| Compound | Symmetry | System | Functional | Remark | Result |
|---|---|---|---|---|---|
| BaGa₂Rh₃ | P6/mmm | - | PBEsol | - | resistivity at 300 K 13.4 μΩ cm |
| AuPdSn | P4/nmm | - | HSE06 | - | density of states within about 0.2 eV of the Fermi level 0.393 states/eV per atom |
| Ra₃SrTe₄ | Cmmm | - | r2SCAN | - | lowest optical phonon at the zone centre (negative if imaginary) 36.75 cm⁻¹; mean electronic relative permittivity 5.158; long-wavelength refractive index (mean over directions) 2.271 |
| half-Heusler GePtTi | F-43m | +3% biaxial strain in the (110) plane | PET-MAD-S 1.6 (machine-learned potential) | - | energy relative to the unstrained cell 24.32 meV/atom; mean in-plane stress, positive in tension 7.005 GPa |
| C₃Ca₂ | C2/m | - | r2SCAN+rVV10 | - | theoretical smallest direct gap 1.479 eV |
| Au₂CuInSb₂ | P-4m2 | - | HSE06 | - | theoretical band gap 0.00 eV |
| KLuO2 | P63/mmc | +2.25% shear strain between [1-100] and [11-20] | HSE06 | - | mean distance to the nearest neighbour 2.376 Å; shortest distance from Lu to its first shell of neighbours 2.249 Å; longest distance from Lu to its first shell of neighbours 2.274 Å |
| ordered CaSe₀.₅Te₀.₅ | P4/mmm | - | LDA+SOC | doubtful: it includes the strain energy of another functional's geometry | energy of formation -1.84 eV per atom |
| ordered MgS₀.₂Se₀.₈ | I4/mmm | - | LDA | doubtful: it includes the strain energy of another functional's geometry | energy of formation -1.34 eV per atom |
| ordered Sr₀.₅Ca₀.₅O | Pnma | - | DD-RSH-CAM | - | theoretical smallest direct gap 6.105 eV |
| Co₂Mo | Cmcm | at 20 GPa | HISS+SOC | - | volume 10.8 Å³ per atom |
| InMnSn | I4mm | - | HSE06 | - | lowest optical phonon at the zone centre (negative if imaginary) 35.40 cm⁻¹ |